Simulation summary

We ran optB88-vdW//r2SCAN+rVV10 on the reaction MoO2Cl2 → MoO2Cl* + Cl* at a full inhibitor layer of phenylphosphonic acid (bound by PhPO3H2 → PC6H6O3* + ½ H2; 2.0 per nm²), less one molecule per cell, on clean (110) surface of molybdenum (1.54 nm² cell) (remark: not checked against measurements) and found that its final-state energy with products adsorbed, relative to reactants at infinite separation is -4.79 eV. We ran transition-state theory on rev-vdW-DF2//r2SCAN+rVV10 on the reaction GaMe3 → C3H8Ga* + H* (by C-H scission, on the surface's metal atoms; GaMe3 = trimethylgallium) at a full inhibitor layer of aniline (bound by aniline → C6H6N* + ½ H2; 4.5 per nm²) on bare TiN(100) (1.78 nm² cell, gas at 10 Pa) (remark: not checked against measurements; from a constrained structure, not a true saddle; other bonds change too; with estimated vibrations) and found that its log10(k_−1/s⁻¹) for the reverse step at 250 °C is 12.4. We ran transition-state theory on rev-vdW-DF2//r2SCAN+rVV10 on the reaction C2H2N3* + H2O → triazole + OH* at a full inhibitor layer of 1,2,4-triazole (bound by triazole → C2H2N3* + ½ H2; 5.4 per nm²) on bare Cu(111) (1.48 nm² cell, gas at 10 Pa) (remark: r2SCAN+rVV10 missed its lab check on layers' densities and losses; an upper limit; from a constrained structure, not a true saddle; with estimated vibrations) and found that its log10 of the reaction probability per impingement at T = 250 °C is -3.3. When the reaction C10H23OSi* + H* → C10H24OSi at a full inhibitor layer of (dimethylamino)dimethyl(octyl)silane (bound by SiMe2(nOct)(NMe2) + H* → SiC10H23* + C2H7N; 2.8 per nm²) on amorphous SiO2 with 4.1 OH/nm² (1.45 nm² cell) is calculated with HSE06-D3(BJ)//r2SCAN+rVV10 (remark: r2SCAN+rVV10 missed its lab check on layers' densities and losses; one patch of a glass that a learned potential made; the slab has a lower form), the energy of reaction to the adsorbed products is 1.86 eV, the energy of reaction to the separated products is 3.08 eV and the product desorption energy is 1.22 eV. We ran optB88-vdW//r2SCAN+rVV10 on the reaction O-H* + HfCl4 → O-HfCl3* + HCl on Si0.5Ge0.5(100) whose mixed Si-Ge dimers bear OH on Si and H on Ge, on alternating sides of the row (1.22 nm² cell) (remark: r2SCAN+rVV10 missed its lab check on barriers; one random arrangement of the alloy) and found that its Ea from the adsorbed state is 0.69 eV and its apparent activation energy relative to the separated reactants is -0.53 eV. When the reaction [C4H9S]* + ZrCp(NMe2)3 → NMe2* + [C4H9S]Zr(C5H5)(NMe2)2 (ZrCp(NMe2)3 = (cyclopentadienyl)tris(dimethylamido)zirconium) at a full inhibitor layer of butanethiol (bound by BuSH + OH* → C4H9S* + H2O; 3.3 per nm²) on amorphous HfO2 with 6.7 OH per nm² (1.19 nm² cell, gas at 10 Pa) is calculated with transition-state theory on ωB97M-V//r2SCAN+rVV10 (remark: not checked against measurements; from a constrained structure, not a true saddle; one patch of a glass that a learned potential made; with estimated vibrations), the Arrhenius Ea of the reaction from the adsorbed state at 250 °C is 1.11 eV, the common logarithm of the forward reaction rate coefficient (per second, from the adsorbed state) at 250 °C is -1.0, the log10(k_−1/s⁻¹) for the reverse step at 250 °C is 5.6 and the log10 of the reaction probability per impingement at T = 250 °C is -11.5. We ran rev-vdW-DF2//r2SCAN+rVV10 on the reaction WF6 → WF5* + F* at a full inhibitor layer of bis(dimethylamino)dimethylsilane (bound by SiMe2(NMe2)2 → SiC4H12N* + C2H6N*; 1.3 per nm²) on clean (110) surface of tungsten (1.48 nm² cell) (remark: not checked against measurements; the inhibitors move aside, over an unknown barrier; the top may be a constrained point on the way into the layer) and found that its apparent activation energy relative to the separated reactants is 0.54 eV and its ΔE‡ shift of the TS level by the inhibitor (inhibited − uninhibited, best site on each) is 2.12 eV. We ran transition-state theory on r2SCAN+rVV10 on the reaction Hf(MeCp)2Me2 → C14H19Hf* + H* (by C-H scission; Hf(MeCp)2Me2 = dimethylbis(methylcyclopentadienyl)hafnium) at a full inhibitor layer of aniline (bound by aniline → C6H6N* + ½ H2; 1.9 per nm²) on clean (0001) surface of ruthenium (1.57 nm² cell, gas at 10 Pa) (remark: not checked against measurements; with estimated vibrations) and found that its log10 of the prefactor of the reaction from the adsorbed state in s⁻¹ at 250 °C is 11.2, its common logarithm of the forward reaction rate coefficient (per second, from the adsorbed state) at 250 °C is 11.6, its log10(k_−1/s⁻¹) for the reverse step at 250 °C is 6.0 and its log10 of the reaction probability per impingement at T = 250 °C is 0.0. When (1-ethyl-1,4-cyclohexadiene)(ethylbenzene)ruthenium adsorbed on a-Al2O3 with 7.2 F/nm² (1.11 nm² cell) is calculated with r2SCAN+rVV10 (remark: one patch of a glass that a learned potential made; the slab has a lower form), the change in the cell's dipole moment on adsorption (positive if its positive end points outward) is 1.19 e Å, the shift in the adsorption energy due to zero-point vibrations is 0.04 eV and the entropy of adsorption in the harmonic approximation at 250 °C and 1 bar is -211 J/(mol K). We ran RPBE//r2SCAN+rVV10 on the reaction Ru(EtCp)2 → Ru(EtCp)* + EtCp* (Ru(EtCp)2 = bis(ethylcyclopentadienyl)ruthenium) on 1 ML H(fcc)/Co(0001) (0.84 nm² cell) (remark: r2SCAN+rVV10 missed its lab check on barriers; a higher saddle may lie on the way; an unconfirmed saddle) and found that its apparent activation energy relative to the separated reactants is 3.41 eV. We ran transition-state theory on optB88-vdW//r2SCAN+rVV10 on the reaction MoH(C5H5)2* + H2 → MoH2(C5H5)2* + H* (with that H on an atom that held the fragment, and then MoC10H12 leaves to the gas) on β-Si3N4(0001) with 6.0 OH and 6.0 NH per nm², carrying the product of O-H* + MoCp2H2 → O-MoH(C5H5)2* + H2 (1.50 nm² cell, gas at 10 Pa) (remark: not checked against measurements; the slab has a lower form) and found that its Arrhenius Ea of the reaction from the adsorbed state at 250 °C is 1.37 eV, its common logarithm of the forward reaction rate coefficient (per second, from the adsorbed state) at 250 °C is -2.7, its log10(k_−1/s⁻¹) for the reverse step at 250 °C is -0.1, its Arrhenius-form activation energy for release of the gaseous product from the surface at 250 °C is 0.90 eV, its log10(k_des/s⁻¹) of the gaseous product at 250 °C is 9.7 and its log10 of the reaction probability per impingement at T = 250 °C is -15.1.